Computed values

Crystal  Space group  Theory  Result
Sc2NiZn  Fm-3m  PBEsol+DMFT  largest screened d-shell local moment in the paramagnetic phase 0.075 Bohr magnetons; largest instantaneous d-shell magnetic moment 1.024 Bohr magnetons; quasiparticle mass enhancement factor m*/mb 1.104
ordered Al0.5Ga0.5SiO3  P31m  HSE06  calculated Eg 5.6 eV